Simulation summary

compound  case  method  work function φ [eV]
half-Heusler MgCuBi(110) slab  9.0 Å slab  DFT (PBEsol)  3.9